Formula, Case, Theory, Remark, "N 1s chemical shift relative to N bonded to 2 C and Zr in gaseous cyclopentadienyltris(dimethylamido)zirconium, averaged over 3 such atoms [eV]", "Initial-state part of the N 1s shift (relative to N bonded to 2 C and Zr in gaseous ZrCp(NMe2)3, a mean over 3 such atoms) [eV]", "Final-state (screening) part of the N 1s shift (relative to N bonded to 2 C and Zr in gaseous ZrCp(NMe2)3, a mean over 3 such atoms) [eV]"
"SiO2 (amorphous, 4.1 surface OH per nm²)", "N atom (in C11H24N3Zr; bonded to H, 2 C and Zr; donating an H bond to O) of reacted ZrCp(NMe2)3 (turned into C11H24N3Zr (with H from the slab, on O)), coverage 0.69 per nm²", r2SCAN ΔSCF on r2SCAN+rVV10 geometries, "not checked against measurements; one small patch, and a learned potential made the glass; the surface is metastable, as it has a lower form; other products may be lower", 2.01, 1.90, 0.11